With r²SCAN, we obtain for an O atom (bonded to 1 Ga and 2 Zn; 3.19 Å from the defect) at an O vacancy (charge +2; the missing O was bonded to 1 Ga and 3 Zn; nearest metals Zn at 2.1 Å, Zn at 2.2 Å, Zn at 2.3 Å, Ga at 2.4 Å and Zn at 3.5 Å) in amorphous Ga-Zn oxide (Ga:Zn = 1:5) (remark: not checked against measurements; a learned potential made the glass; includes a lasting rearrangement of the glass; without the cell's charged background, about 0.2 eV higher per unit of positive charge; with the core hole its sign may differ) an O 1s binding energy shift in the initial-state approximation, relative to the O mean in the pristine film of -0.19 eV and an initial-state contribution to the O 1s binding energy shift, referenced to the same atom with no defect present of 0.02 eV. Calculations on one H2O molecule in SiO2 glass with six Si atoms per OH group (represented by Si36O75H6) (bottleneck geometry for a single cell: centre to nearest atom of the empty glass 1.8 Å, ring composition 7 Si and 7 O, shortest guest–glass separation H···O 1.76 Å) with r2SCAN+rVV10 (remark: not checked against measurements; the glass is a bond-switching model; a lower path may be missing) yield an overall permeation barrier along the optimal minimum-energy path (MEP) through the glass, referenced to the isolated gas species of 0.52 eV, a migration barrier from the lowest-energy site to the highest saddle point on the most favorable path through the glass of 1.27 eV and a zero-point contribution to the permeation barrier of 0.14 eV. With RPBE on rescaled PBEsol geometries, we obtain for the (5 4 -1) surface of Mo [Im-3m] (unreconstructed, vicinal to (110)) (remark: not checked against measurements) a surface energy σ of 2.79 J/m^2. Calculations on the homogeneous gas reaction in which Ni(CH2CHCH2)2 and AlH3 swap ligands to yield NiH(CH2CHCH2) and AlH2(CH2CHCH2) with transition-state theory with Eckart tunneling on r2SCAN-D4//ωB97X-D3(BJ) (remark: not checked against measurements; in ωB97M-V at 300 °C it's limited by the products' separation, so only an upper bound; overstated, as the saddle lies below the reactants; the pair may be trapped as a complex) yield a decadic logarithm of the reaction rate constant in cm³ per molecule per second at 100 °C in the high-pressure limit of -24.4, a decadic logarithm of the reaction rate constant in cm³ per molecule per second at 200 °C in the high-pressure limit of -20.6, a decadic logarithm of the reaction rate constant in cm³ per molecule per second at 300 °C in the high-pressure limit of -18.2 and a decadic logarithm of the reaction rate constant in cm³ per molecule per second at 400 °C in the high-pressure limit of -16.4. With transition-state theory on ωB97M-V//r2SCAN+rVV10, we obtain for MoO2Cl2 adsorbed on a full inhibitor layer of (dimethylamino)trimethylsilane (bound by SiMe3(NMe2) + H* → SiC3H9* + C2H7N; 3.4 per nm²), less one molecule per cell, on amorphous InGaZnO4 with 6.9 OH per nm² (1.16 nm² cell) (remark: not checked against measurements; one patch of a glass that a learned potential made; the slab has a lower form; with estimated vibrations) an Arrhenius activation energy for molecular desorption (400 °C) of 1.25 eV, a log10 k_des (k_des in s⁻¹) for desorption of the intact molecule at 250 °C of 4.9, a log10 k_des (k_des in s⁻¹) for desorption of the intact molecule at 400 °C of 7.6 and a log10 k_des (k_des in s⁻¹) for desorption of the intact molecule at 550 °C of 9.3. With PBEsol, we obtain for MgO [#225] (under (001)[100] shear, all other stress components relaxed) a shear stress based on instantaneous area at a shear strain γ of 21% of 26.4 GPa, a shear stress based on instantaneous area at a shear strain γ of 24.5% of 27.2 GPa, a shear stress based on instantaneous area at a shear strain γ of 26.2% of 26.8 GPa and a shear stress based on instantaneous area at a shear strain γ of 28% of 25.7 GPa. Calculations on Ti-site-substituted SrTiO3 in the perovskite structure (2 Hf per 8 f.u.) (one quasi-random cell, stress-free, space group Cmc21, pseudocubic axes a ≤ b ≤ c) with LDA (remark: not checked against measurements; functionals give different space groups; omits the quantum motion that keeps real SrTiO3 non-polar; includes local shifts around the defects) yield an average polar displacement of Ti along a of 0.000 Å, a polar displacement parallel to b averaged over titanium sites of 0.000 Å and an avg. Ti polar shift ∥ c of 0.096 Å. With optB88-vdW//r2SCAN+rVV10, we obtain for Hf(NO3)4 adsorbed on a full inhibitor layer of (dimethylamino)trimethylsilane (bound by SiMe3(NMe2) → SiC5H14N* + ½ H2; 1.9 per nm²) on bare Ru(0001) (1.57 nm² cell) (remark: not checked against measurements; it binds more strongly between the inhibitors; the adsorbed precursor is ionized, so this holds only at about one per cell) an adsorption energy for molecular (undissociated) adsorption, negative if favourable of -0.90 eV. Calculations on the gas-phase electron–SiF2(NH2) collision process yielding the SiF(NH2)⁺ fragment ion, a neutral F atom and 2 free electrons with B2GP-PLYP-D3(BJ)//ωB97X-D3(BJ) (remark: not checked against measurements) yield a thermochemical threshold at 0 K of 13.76 eV. Calculations on atomic O adsorbed on Si-terminated C49-TiSi2(021) (axes a < c < b) with optB88-vdW//rev-vdW-DF2 (remark: the same calculation in rev-vdW-DF2 missed its lab check) yield an E_f (vs. H2O(g), H2(g)) of -1.45 eV. Calculations on the reaction of H2O2 with GeCl3(OGeH3) in water to give GeCl3(OOH) and GeH3(OH) (1 molar in pure water, molecules treated as undissociated, explicit solvent omitted) with ωB97M-V/SMD//B3LYP-D4 (remark: checked against only a few measurements) yield a Gibbs free energy of reaction at 25 °C of 31.3 kJ/mol and an electronic energy of reaction of 32.4 kJ/mol. With a collision-limit estimate on PBE0-D3(BJ), we obtain for the gas-phase reaction InMe2(NHMe) → InMe2 + NHMe (remark: not checked against measurements) a log10 k∞ (s⁻¹), upper bound, 200 °C of -11.2, a log10 k∞ (s⁻¹), upper bound, 300 °C of -5.9 and a log10 k∞ (s⁻¹), upper bound, 400 °C of -2.3. Calculations on gaseous BCl2(OMe) (name: dichloro(methoxy)borane) with ωB97M-V//ωB97X-D3(BJ) (remark: not checked against measurements) yield an ionisation energy (vertical) of 11.47 eV and an adiabatic ionisation energy of 10.96 eV. With r²SCAN, we obtain for a regular As-As bond near the interface of Al2O3 on As-terminated In0.5Ga0.5As(001) (1.2 Å into the In0.5Ga0.5As from interface 2, the lower As-terminated (001) face of In0.5Ga0.5As against Al2O3, at a site bonded to 1 Al + 1 As + 1 Ga + 1 In, Fermi level at the VBM of In0.5Ga0.5As) (remark: one site in one model; a lower state of another sort isn't counted; not checked against measurements) a charge-state 0 formation energy measured from the as-built neutral site of 0.00 eV. With r2SCAN+rVV10, we obtain for a shorted capacitor of polar (Pca21) Hf0.5Zr0.5O2 (001) between Pt(111) electrodes (8 cation planes thick, ordered alloy, fcc Pt strained to fit the film, abrupt single-domain model, polarization counted from cubic fluorite, planes counted from the interface that the polarization points away from) (remark: not checked against measurements; the electrode is strained by up to 5.7%; an electrode reconstructed) a Bader charge averaged over the cations in cation plane 7 of 2.67 e and a Bader charge averaged over the cations in cation plane 8 of 2.50 e. With r2SCAN ΔSCF on r2SCAN+rVV10 geometries, we obtain for a surface Ge atom (bonded to 3 Ge, and to Cl of the adsorbate; 0.5 Å below the adsorbate-free surface's top heavy atom) beside reacted BCl3 (split into BCl2 (on Ge) and Cl (on Ge)) on unpassivated germanium (100) in the p(2×2) tilted-dimer structure (0.78 nm⁻² coverage) (remark: its lab check passed, but had no case like this; a 3p hole stands in for the 3d one; other products may be lower) an EB(Ge 3d5/2) (adsorbate-free surface E_vac = 0, calibrated to one experimental line) of 34.25 eV, a binding energy offset of the germanium 3d5/2 photoemission peak from the substrate's own peak of 0.45 eV, an initial-state term of ΔEB(Ge 3d5/2) relative to the substrate line of 0.26 eV and a final-state component of the Ge 3d5/2 CLS (referenced to the substrate line) of 0.19 eV.